## Cs2ZnAlAs2I (space group I-4m2)
DFT-r2SCAN results
mean atomic volume: 32 Å³/atom

## Rb2Ni3SbO8 (space group P-1, No. 2)
r2SCAN+U results
remark: the magnetic order is undecided
maximum on-site magnetic moment: 1.00 Bohr magnetons
saturation magnetisation μ_0M_s: 0.17 T
energy advantage of parallel spin alignment over the best alternative arrangement: 0.0 meV per magnetic atom

## La4Ni5Cu2 (space group P2/m, No. 10)
DFT-r2SCAN results
volumetric mass density: 7.47 g/cc
energy above the lowest-energy combination of other phases: 39 meV per atom
cohesive energy Ec: 4.47 eV per atom
DOS(EF): 0.47 per eV per atom

## Ba3Lu2Y2O9 (space group R3, No. 146)
DFT-r2SCAN results
E_form: -3.5 eV per atom

## TaVO5 (space group P4/n, No. 85)
r2SCAN+U+rVV10 results
static k value: 23

## Sn3TeSe2 (space group Pnma, No. 62), temperature: 600, bands: hse06, carriers: electrons, doping: 19
AMSET without the carriers' screening of phonons (r2SCAN's bands fitted to HSE06's, with spin-orbit coupling) results
Seebeck coefficient calculated with AMSET at 600 K and an electron concentration of 10¹⁹ cm⁻³: -232 uV/K
maximum n-type power factor at 600 K (AMSET): 19.5 μW/(cm K²)
(S²σ)_max along the best-performing axis (n-type, T = 600 K, AMSET): 47.7 μW/(cm K²)
n-type power factor anisotropy at 600 K (AMSET, best-axis peak over worst-axis value at the same doping): 7.7
peak dimensionless figure of merit for electron carriers at 600 K with an assumed phonon thermal conductivity κph: 0.48

## LiCuTe(100) slab (space group F-43m, No. 216)
DFT-r2SCAN results
surface energy γ: 0.6 J/m^2

## Fe3Co4 (space group P4/mmm, No. 123)
DFT-r2SCAN results
net spin moment: 2.3 Bohr magnetons per atom

## NaBa3Nd3Si6O20 (space group Ama2, No. 40)
DFT-r2SCAN results
E_form: -3.3 eV per atom

## NaCa2Ga2N2F (space group Cmcm, No. 63)
DFT-r2SCAN results
net spin moment: 0.0 Bohr magnetons per atom

## Y3Te2Se2 (space group C2/m, No. 12)
r2SCAN+rVV10 results
a-axis plasma energy ħω_p: 2.84 eV
plasma frequency along the b axis: 3.32 eV
ωp (E ∥ c): 2.89 eV
largest plasma energy ħω_p along any direction: 3.32 eV

## ScHf2Ir2PtSnBiTe (space group Cm, No. 8)
DFT-r2SCAN results
computed bandgap: 0.5 eV

## Cu5HgSn2Te4Se4 (space group P-42m)
r2SCAN with the coupling to phonons results
electronic specific heat coefficient γ calculated with r2SCAN: 12.27 mJ/(mol K²)

## CuSbTeS (space group P3m1, No. 156)
r2SCAN with independent particles and HSE06's gap results
polarization anisotropy of the absorption onset: 0.15 eV
ε∞ (IPA): 20.32
photovoltaic efficiency limit for an absorber thickness of 30 nm: 22.3 %
abs. coeff. (589 nm): 90.02 per μm

## LuAgV2Te4 (space group P2_1/m, No. 11), temperature: 300
DFT-r2SCAN results
fractional four-phonon contribution to the inverse lifetime of heat-carrying phonons at room temperature from Boltzmann transport theory at the r2SCAN level: 12.6 %
thermal-conductivity-weighted median phonon mean free path at room temperature from r2SCAN BTE calculations: 24.7 nm

## BaLa3LuSi3O13 (space group P63)
DFT-r2SCAN results
volumetric mass density: 5.81 g/cc
energy above the lowest-energy combination of other phases: 6 meV per atom
cohesive energy Ec: 6.82 eV per atom